Simulation summary

GGA-PBEsol run on monoclinic CuHg2ScTe4 (#8) finished: heat of formation = -0.3 eV atom⁻¹
GGA-PBEsol run on cubic trivanadium silicide (#221) finished: heat of formation = -0.3 eV atom⁻¹ [experimental value: V3Si (cubic, Pm-3n): formation enthalpy = -154.9 kJ/mol, or -0.4014 eV/atom]
OFR2 run on rhombohedral AgSb3 (#166) finished: heat of formation = 0.1 eV atom⁻¹
rev-vdW-DF2 run on trigonal TiV2Rh9 (#164) (remark: doubtful: it includes the strain energy of another functional's geometry) finished: heat of formation = -0.5 eV atom⁻¹